DFT results

Calculations on monoclinic TiSe2Br2 (C2/m) with GW (G₀W₀@PBEsol) yield a calculated band gap of 1.78 eV.